| compound | symmetry | theory | result |
|---|---|---|---|
| La4Bi2SbN2 | C2/m | r2SCAN+rVV10 | L* (CIELAB colour) 71; a* -1; CIELAB b* 6; C* 6 |
| thallous molybdate | C2, #5 | DFT (r2SCAN) | hole effective mass mh* at 3° from the (100) normal 1.1 m_0; hole mass 3° off the c-axis 1.5 m_0; hole effective mass along the b axis 2.0 m_0 |
| Cs₂CeY₂S₆ | C2/m, #12 | r2SCAN+rVV10 | density-of-states mass of conduction electrons 35 m_0; effective DOS Nc (T = 300 K) 5.1e+21 cm^-3; E_CB2 − E_CB1 0.16 eV; effective hole mass 2.1 m_0; valence-band density-of-states effective mass 6.7 m_0; effective valence band density of states (300 K) 4.4e+20 cm^-3 |
| FeAuBr₄ | P4̄2c, #112 | r2SCAN+U+rVV10 | m* of holes parallel to the (001) plane 2.7 m_0; effective mass of holes in the c direction 1.4 m_0 |
| RbHgPuS₃ | Cmcm, #63 | hybrid DFT (HSE06) | calculated minimum direct energy gap 1.95 eV |
| LaNiSi₃ | I4mm, #107 | DFT (r2SCAN) | formation energy -0.67 eV/atom |
| Cs₂CaEuBi₂ | P4̄m2, #115 | r2SCAN+rVV10 | distance to the convex hull 1 meV per atom; cohesive energy (E_coh) 2.77 eV/atom; ρ_calc 5.28 g/cc; heat of formation with spin-orbit effects included -0.876 eV/atom |
| BaAu₄Si₂ | Cmmm, #65 | DFT (r2SCAN) | L* (CIELAB colour) 77; a* -1; CIELAB b* -3; C* 4 |
| Zr2ZnIn5 | Pbam | DFT (r2SCAN) | imaginary part of the dielectric constant due to interband transitions at 0.5 eV 52; imaginary part of the dielectric constant due to interband transitions at 0.75 eV 28; imaginary part of the dielectric constant due to interband transitions at 1 eV 19; imaginary part of the dielectric constant due to interband transitions at 1.25 eV 15; imaginary part of the dielectric constant due to interband transitions at 1.5 eV 13; imaginary part of the dielectric constant due to interband transitions at 2 eV 23 |
| BiFeCr₂O₈ | C2/m, #12 | r2SCAN+U | volume per atom 10.8 A^3/atom |
| Zr₄Fe₃Rh | Pmmm, #47 | DFT (r2SCAN) | bare plasma frequency ωpl 4.71 eV; √⟨v_F²⟩ 4.29 ×10⁵ m/s; interconnect figure of merit ρλ 11.1 ×10⁻¹⁶ Ω m²; minimum plasma frequency 4.32 eV; maximum Drude plasma frequency 4.96 eV; electrical resistivity times electron mean free path (ρ·λ) for transport along the best axis 9.53 ×10⁻¹⁶ Ω m² |
| MgPdSn2 | P21/m | DFT (r2SCAN) | Re εr at 633 nm wavelength -8.9; optical dielectric constant (imaginary part, 633 nm) 25 |